compound & symmetry & system & method & remark & surface energy [J/m2] \\
\hline
B2 ScIr(110) surface & Pm-3m, No. 221 & 9.0 Å slab & r2SCAN+rVV10 & - & 2.27 \\
intermetallic LaHg$_{2}$(11-20) surface & P6/mmm, No. 191 & 10.0 Å slab & PBEsol & - & 0.99 \\
Sc$_{2}$NO(110) surface & C2/c, No. 15 & 9.5 Å slab & r2SCAN+rVV10 & - & 2.12 \\
PdTl$_{2}$Br$_{2}$Cl$_{4}$(100) surface & I4/mmm, No. 139 & 10.4 Å slab & r2SCAN & - & 0.12 \\
gallium vanadium oxide (Ga$_{2}$V$_{2}$O$_{7}$) & C2/m, No. 12 & (010) surface plane, 8.5 Å slab & PET-OMat-S (machine-learned potential) & - & 0.74 \\
intermetallic WPd$_{3}$Cu$_{2}$(110) surface & P4/mmm, No. 123 & 3.9 Å slab & r2SCAN+SOC & doubtful: it includes the strain energy of another functional's geometry & 2.00 \\
Ga$_{3}$AlPAs$_{3}$(11-20) surface & P3m1, No. 156 & 9.9 Å slab & r2SCAN+D4 & - & 0.82 \\
intermetallic Ti$_{2}$Mo(001) surface & I4/mmm, No. 139 & 4.7 Å slab & TM & doubtful: it includes the strain energy of another functional's geometry & 1.83 \\
dichromium boride(101) surface & I4/mcm, No. 140 & 9.8 Å slab & PBEsol & - & 3.87 \\
PdNiCu2 & R-3m & (10-10) surface, 5.2 Å film & HISS & doubtful: it includes the strain energy of another functional's geometry & 1.36 \\
intermetallic Ni$_{2}$AgIn(10-10) surface & P-3m1, No. 164 & 10.2 Å slab & r2SCAN & - & 1.36 \\
intermetallic CoNi$_{3}$Cu$_{2}$(110) surface & P4mm, No. 99 & 7.0 Å slab & HSE06 & doubtful: it includes the strain energy of another functional's geometry & 1.25 \\
La2Sc4Ge3O2 & I4/mmm & (101) surface, 8.4 Å film & PBEsol & - & 1.26 \\
LaSc2Al2 & P4/mbm & (100) surface, 8.5 Å film & PBEsol & - & 1.45 \\
intermetallic Ta$_{3}$WMo(100) surface & C2/m, No. 12 & 13.1 Å slab & PBEsol & - & 3.31 \\
barium bismuth oxide (BaBi$_{2}$O$_{6}$) & P-31m, No. 162 & (10-11) surface plane, 7.4 Å slab & r2SCAN+rVV10 & - & 0.80 \\
Al2B2P3As & P3m1 & (11-20) surface, 5.3 Å film & PBEsol+D3 & doubtful: it includes the strain energy of another functional's geometry & 0.84 \\
magnesium beryllium zinc sulfide (MgBe$_{2}$Zn$_{2}$S$_{5}$) & R3m, No. 160 & (11-20) surface plane, 5.5 Å slab & SevenNet-l3i5 (machine-learned potential) & - & 0.42 \\
SrLa2S2F4 & I4/mmm & (100) surface, 6.0 Å film & PBEsol & - & 0.92 \\
RuFeIr4 & Pmmm & (110) surface, 8.7 Å film & MACE-MPA-0 (machine-learned potential) & - & 2.35 \\
CaY2Se4 & Imma & (110) surface, 11.6 Å film & LDA & doubtful: it includes the strain energy of another functional's geometry & 0.55 \\
rubidium potassium cadmium oxide (RbKCdO$_{2}$) & I4mm, No. 107 & (110) surface plane, 11.3 Å slab & LDA & doubtful: it includes the strain energy of another functional's geometry & 0.33 \\
praseodymium tetraboride(100) surface & P4/mbm, No. 127 & 7.1 Å slab & MACE-MPA-0 (machine-learned potential) & - & 1.87 \\
palladium nickel boride (PdNi$_{2}$B) & Cmcm, No. 63 & (001) surface plane, 10.0 Å slab & optB88-vdW & doubtful: it includes the strain energy of another functional's geometry & 2.28 \\